Compound, Symmetry, Case, Method, Remark, Result
bare (110) face of NiAl, -, "reaction RuCp2 → C10H9Ru* + H* (by C-H scission; RuCp2 = bis(cyclopentadienyl)ruthenium), 0.92 nm² cell, gas at 10 Pa", transition-state theory on r²SCAN+rVV10, this method missed its lab check on sticking probabilities; assumes that the H is carried off, "common logarithm of the net per-site reaction rate in s⁻¹ at 150 °C, competition from other reactions ignored -0.1; common logarithm of the net per-site reaction rate in s⁻¹ at 250 °C, competition from other reactions ignored 0.0; common logarithm of the net per-site reaction rate in s⁻¹ at 350 °C, competition from other reactions ignored 0.1; common logarithm of the net per-site reaction rate in s⁻¹ at 450 °C, competition from other reactions ignored 0.2"
Mo, Im-3m, "free-standing 1.73 nm thick (100) film, 11 atomic layers", RPBE on rescaled r²SCAN geometries, this method missed its lab check on elements' work functions, work function 3.66 eV
diffusion of the interstitial H along the coincidence interface of Al3Sc(111) with O-terminated α-quartz SiO2(0001), -, "matched at 3:4 surface cells, rotated by 30°, SiO2 strained by 1.7% and 1.7%", r2SCAN, this method missed its lab check; an idealized interface; a lower structure may exist, point-defect segregation energy from bulk Al3Sc (negative if exothermic) -1.41 eV
non-crystalline In-Ga oxide of metal composition In:Ga = 1:1, -, "H atom (neighbours Ga at 1.68 Å (which has 4 O); nearest O at 2.47 and 2.66 Å) at an O vacancy holding two H (charge 0; as two H on metals; the missing O was bonded to 1 In and 2 Ga; nearest metals Ga at 1.8 Å, In at 2.1 Å, Ga at 2.9 Å, Ga at 3.0 Å and Ga at 3.3 Å)", r2SCAN, "such values missed their lab check, which had only other elements; a learned potential made the glass; includes a lasting rearrangement of the glass", C_Q (e²qQ/h) of ²H 0.047 MHz; EFG tensor asymmetry 0.20
"aqueous conversion of [In(C3H5O3)(H2O)4]²⁺ (octahedral, singlet, ligand bound by 1 alcohol OH and 1 carboxyl O, protonated at coordinated alcohol O) to [In(C3H5O3)(H2O)6]²⁺ (capped trigonal prismatic, singlet, ligand bound by 1 carboxyl O, protonated at alcohol O)", -, "balanced by liquid water; ligand, in any protonation state: L-lactate", r²SCAN-D4/SMD//B3LYP-D4 with no outer waters, not checked against measurements, standard Gibbs free energy change at 25 °C 22.4 kJ/mol
rutile TiO2 with 6 Zr for Ti in 8 formula units, -, "one quasi-random cell, stress-free, space group Cm", r²SCAN+rVV10, not checked against measurements, mean titanium–ligand distance 1.960 Å; shortest bond distance involving titanium 1.870 Å; effective coordination number (ECoN) of Ti 5.5; maximum Ti displacement from the ideal position 0.18 Å; mean zirconium–ligand distance 2.095 Å; shortest bond distance involving zirconium 2.060 Å
amorphous InGaZnO4 (cooled at 270 K/ps), -, "O atom (bonded to 4 Zn; to 1 In and 3 Zn without the defect; 2.07 Å from the defect) at an O vacancy (charge +2; the missing O was bonded to 1 In and 2 Zn; nearest metals Zn at 1.9 Å, Zn at 2.3 Å, In at 2.4 Å, Zn at 3.3 Å and In at 3.3 Å)", r2SCAN, such values missed their lab check; a learned potential made the glass, C_Q(¹⁷O) 3.11 MHz; EFG tensor asymmetry 0.29
"P–In pair (neutral atoms, isolated)", -, "lowest electronic state found, head-on collision, by centre-of-mass energy", scalar-relativistic ωB97M-V, not checked against measurements, classical turning point at 1 eV 1.881 Å; classical turning point at 3 eV 1.761 Å; classical turning point at 10 eV 1.552 Å; classical turning point at 30 eV 1.307 Å; classical turning point at 100 eV 1.024 Å; classical turning point at 300 eV 0.796 Å
Br atom elimination from SiHFBr upon gas-phase electron capture to leave the SiHF⁻ anion, -, -, ωB97M-V//ωB97X-D3(BJ), not checked against measurements, 0 K thermochemical limit for the reaction 1.86 eV
SiC, F-43m, "coherent twin boundary on (111), a rotation twin, with 10×10²⁰ free electrons per cm³", LDA on r²SCAN geometries, not checked against measurements, planar fault energy 31.8 mJ/m²
"t-HfO2 (112) slab in vacuum (P42/nmc, 8 cation layers)", -, "indexed on a 3.6 × 3.6 × 5.2 Å cell, at +1.5% biaxial strain, bare", HSE06 on r²SCAN+rVV10 geometries, not checked against measurements, energy of the equally strained parent crystal relative to the unstrained bulk monoclinic (P21/c) phase 166.6 meV per cation
Si(111)–SiO2 interface, -, O atom (bonded to 2 Si at 1.62 to 1.63 Å with an angle of 120°; 2.7 Å from the defect's centre; 5.8 Å into the amorphous SiO2 from the interface) at an O vacancy (charge 0; 5.1 Å into the amorphous SiO2 from the interface) in a stack, PBEsol ΔSCF on HSE06 geometries, atoms' shifts narrowly missed their lab check; one small model of the interface, O 1s core-level shift with respect to the mean binding energy in the interior of a-SiO2 without the defect -0.14 eV; initial-state O 1s CLS vs. the mean line of the defect-free a-SiO2 interior 0.01 eV; final-state contribution to the O 1s core-level shift relative to the mean line inside defect-free amorphous SiO2 -0.15 eV
reaction Sc(acac)3* → Sc(acac)2* + acac* on Al/Sc-terminated Al3Sc(111), -, acac: acetylacetonate, harmonic transition-state theory on optB88-vdW//rev-vdW-DF2, the same calculation in rev-vdW-DF2 missed its lab check on barriers; DFT didn't follow the whole path, "log10 of the rate constant of the forward reaction in s⁻¹ at 200 °C 6.9; log10 of the rate constant of the forward reaction in s⁻¹ at 300 °C 7.9; log10 of the rate constant of the forward reaction in s⁻¹ at 400 °C 8.7; lg(k_rev/s⁻¹) at 300 °C, site-normalised, unit coverages 8.3; log10 of the reaction probability per gas-surface collision at 300 °C 0.0"
anatase-phase TiO2 with 2 Ga substituted for Ti and 1 O atom removed in a cell of 12 formula units, -, "lowest arrangement found, stress-free, space group C2/m, the ideal anatase cell's axes a ≤ b", PBEsol on r²SCAN+rVV10 geometries, this method missed its lab check, optical dielectric constant ε_opt (E ∥ a) 6.08; electronic dielectric constant ε_∞ along b 5.67; high-frequency dielectric constant along c 5.73
gaseous W(OH)3, -, name: trihydroxotungsten, B2GP-PLYP-D3(BJ)//ωB97X-D3(BJ), not checked against measurements; spin-contaminated, E(neutral) − E(anion) at the anion's equilibrium geometry 0.98 eV
amorphous Al2O3 with 7.2 OH per nm², -, "reaction O-H* + Ru(tmm)(CO)3 → O-Ru(CO)3(tmm·H)* (Ru(tmm)(CO)3 = tricarbonyl(trimethylenemethane)ruthenium) at a full inhibitor layer of bis(dimethylamino)dimethylsilane (bound by SiMe2(NMe2)2 + H* → SiC4H12N* + C2H7N; 1.8 per nm²), 1.11 nm² cell, gas at 10 Pa", transition-state theory on HSE06-D3(BJ)//r²SCAN+rVV10, "not checked against measurements; an unconfirmed saddle; one patch of a glass that a learned potential made; the product can fall back, so it assumes a further step that takes 1 s; the slab has a lower form; with estimated vibrations", "common logarithm of the net per-site reaction rate in s⁻¹ at 150 °C, competition from other reactions ignored -24.6; common logarithm of the net per-site reaction rate in s⁻¹ at 250 °C, competition from other reactions ignored -22.6; common logarithm of the net per-site reaction rate in s⁻¹ at 350 °C, competition from other reactions ignored -21.2"
Cu at the (11-23)[1-100] symmetric tilt grain boundary of hcp Ru, -, "substituting for Ru 3.1 Å from the boundary plane, one solute atom per 0.83 nm²", r2SCAN, this method missed its lab check, "solute binding energy relative to a substitutional site in bulk Ru, negative if bound -0.29 eV"
a-TiO2 slab with 4.1 surface OH per nm², -, "reaction O-H* + Ru(dmbd)(CO)3 → O-Ru(CO)3(dmbd·H)* (Ru(dmbd)(CO)3 = tricarbonyl(2,3-dimethylbutadiene)ruthenium), 1.46 nm² cell", optB88-vdW//r²SCAN+rVV10, not checked against measurements; one patch of a glass that a learned potential made, energy of the adsorbed products relative to the separated reactants -0.90 eV
V_O near the interfaces of a ZrO2/SiO2 bilayer on Si(001), -, "2.2 Å into the amorphous SiO2 from interface 1, the upper (001) face of Si against SiO2, at a site bonded to 2 Si, Fermi level at the VBM of Si, against O2 molecules", r2SCAN, one site in one model; not converged with the cell's size; not checked against measurements, formation energy for a defect charge of +2 7.86 eV; formation energy for a defect charge of +1 6.73 eV
CdI2-type hafnium disulphide, -, ruthenium on the hafnium site (RuHf), DD-RSH-CAM, -, lowest stable charge state -2 e
(001) silicon with Hf0.5Zr0.5O2 over an interlayer of SiO2, -, "O atom (bonded to 1 Si at 1.63 Å, 1 Hf at 2.17 Å and 1 Zr at 2.21 Å; 0.5 Å into the amorphous SiO2 from the SiO2/Hf0.5Zr0.5O2 interface nearest the channel's upper face) in a stack", r²SCAN ΔSCF on HSE06 geometries, atoms' shifts narrowly missed their lab check; one small model of the interface, O 1s core-level shift (CLS) from the average BE inside the amorphous SiO2 covering the channel's upper face -0.68 eV
hydroxylated m-ZrO2(-111) slab carrying 4.5 bridging OH per nm², -, "reaction O-H* + Ru(tmm)(CO)3 → O-Ru(CO)3(tmm·H)* (Ru(tmm)(CO)3 = tricarbonyl(trimethylenemethane)ruthenium) at a full inhibitor layer of acetic acid (bound by AcOH + OH* → C2H3O2* + H2O; 4.5 per nm²), less one molecule per cell,, 1.33 nm² cell", r²SCAN+rVV10, not checked against measurements, "apparent activation energy relative to the separated reactants 1.08 eV; E_a from the adsorbed state 1.99 eV; change in transition-state energy on inhibition, inhibited minus uninhibited, most favourable site on each surface 0.85 eV; energy of the adsorbed products relative to the separated reactants 0.14 eV"
hydrogen interstitial in a-In2O3, -, "charge +1, as a hydroxyl whose O is bonded to In at 2.25 Å, In at 2.30 Å, In at 2.35 Å, with the next O 1.8 Å from H", r2SCAN, a learned potential made the glass; this method's wavenumbers just missed their lab check, "ω(O-H), harmonic stretch 3140 1/cm; O–H distance 0.996 Å; net atomic charge of H from Bader analysis 0.61 e"
the reaction Ni(CO)* → Ni* + CO* on Ni-terminated δ-Ni2Si(100) (axes b < a < c), -, -, r²SCAN+rVV10//rev-vdW-DF2, the same calculation in rev-vdW-DF2 missed its lab check, activation energy from the adsorbed reactant 0.45 eV
AlN (aluminum nitride), -, "defect pair of lithium on the aluminum site and titanium on the aluminum site (LiAl–TiAl), in its lowest form at each charge", HSE06, not checked against measurements, "lowest principal value of the defect elastic dipole, q = -1, Fermi energy at the valence-band maximum (expansion positive) -3.4 eV; middle of the three eigenvalues of the elastic dipole P, charge state q = -1, Fermi level pinned at the VBM, P > 0 for expansion 12.0 eV; largest principal value of the elastic dipole tensor in charge state -1 with the Fermi level at the VBM (positive for lattice expansion) 13.8 eV"
gas-phase reaction SeI2 → SeI + I, -, -, a collision-limit estimate on PBE0-D3(BJ), not checked against measurements; spin-orbit coupling is treated only roughly, upper-limit estimate of log10(k_∞ / s⁻¹) at T = 200 °C -1.0; upper-limit estimate of log10(k_∞ / s⁻¹) at T = 300 °C 1.9; upper-limit estimate of log10(k_∞ / s⁻¹) at T = 400 °C 4.0
"hydroxylated α-cristobalite SiO2(101) (single silanols, 4.9 OH/nm²)", -, "band of the bend of CH bonded to two C and Hf (mixed with the C-C stretch of CH bonded to two C and Hf; the 3rd highest in wavenumber of 5 such; 2 modes per cell) at the reacting site before the step O-Hf(C5H5)(NMe2)2* → O-HfH(C5H5)(NMe2)* + MeN=CH2 (earlier: HfCp(NMe2)3 binds at O-H and loses NMe2 as HNMe2), 1.6 nm² cell", rev-vdW-DF2, such values missed their lab check in r2SCAN+rVV10, mean harmonic wavenumber weighted by IR intensity 1006 1/cm
clean (0001) surface of cobalt, -, "reaction MoCl5 → MoCl4* + Cl* at a full inhibitor layer of aniline (bound by aniline → C6H6N* + ½ H2; 2.0 per nm²), less one molecule per cell,, 1.47 nm² cell, gas at 10 Pa", transition-state theory on r²SCAN+rVV10, not checked against measurements; an unconfirmed saddle; with estimated vibrations, "Arrhenius activation energy of the reaction from the adsorbed state at 400 °C 0.36 eV; log10 A (s⁻¹), reaction from the adsorbed state, 400 °C 13.2; log10 of the forward rate constant from the adsorbed state (s⁻¹) at 400 °C 10.5; lg(k_rev/s⁻¹), T = 400 °C 9.7; log10 of the forward rate per site in s⁻¹ at 400 °C, ignoring the reverse reaction 4.1"
bare Si0.5Ge0.5(100) slab whose surface dimers are buckled with p(2×2) periodicity, -, "reaction PH3 → PH2* + H*, 1.22 nm² cell", r²SCAN+rVV10, not checked against measurements; one random arrangement of the alloy, energy of the adsorbed products relative to the separated reactants -1.66 eV
RuAl (ruthenium aluminide), Pm-3m, "suspended (100)-oriented film, 3.13 nm in thickness,, 21 atomic layers, both faces Al-terminated", RPBE on rescaled r²SCAN geometries, not checked against measurements, excess energy with respect to bulk at 0 K with metallic aluminum as the reference for surplus atoms 0.032 eV atom⁻¹; E_excess/A_nominal at 0 K (surplus atoms vs. metallic Al) 0.59 J m⁻²
an O vacancy near the interface of SiO2 on Si3N4, -, "4.0 Å into the amorphous SiO2 from interface 1, at a site bonded to 2 Si, Fermi level at the VBM of amorphous Si3N4, against O2 molecules", r2SCAN, one site in one model; not checked against measurements, formation energy for a defect charge of 0 4.91 eV
oxygen vacancy near the Al2O3/GaN(0001) interface, -, "0.8 Å into the amorphous Al2O3 from interface 1, the Ga face, (0001), of GaN against Al2O3, at a site bonded to 2 Al + 1 Ga", TASK, one site in one model; a metastable level in HSE06; a lower structure may be missing; the same calculation in HSE06 missed its lab check, defect transition level (+2/+1) above E_V of GaN 1.90 eV